At the DFT (r2SCAN) level, the CoSi3P3 (100) surface (#4) (spin polarisation off) (remark: may be polar) shows a γ_surf of 1.41 J m⁻².
At the DFT (r2SCAN) level, Cs3K7Au2 (#65) shows a mass per unit volume of 2.13 g/cc, a formation energy ΔEcp relative to the most competing phases of 54 meV per atom, a cohesive energy (E_coh) of 1.31 eV/atom and a density of states at the Fermi energy of 0.76 per eV per atom.